First-principles data

Compound	Space group	Theory	Remark	Result
Ba2Zn3Sn	Pmm2	rSCAN	-	electronic density of states near the Fermi level (within about 0.2 eV) 0.604 states/eV per atom
La4Hg3Ga	R-3m	GGA-PBEsol	without LO-TO splitting	highest phonon wavenumber at q = 0 (without LO–TO splitting) 117 1/cm
BeZnPb2N4	I-4	GGA-PBEsol	-	c44 93.72 GPa; ν_VRH 0.291; longitudinal sound speed in the polycrystalline material 5.068 km/s; isotropic aggregate VS 2.750 km/s; θD from elastic constants 387.6 K
LaZnAuAg	R3m	DFT-LDA	-	cell volume per atom 20.9 Å³ per atom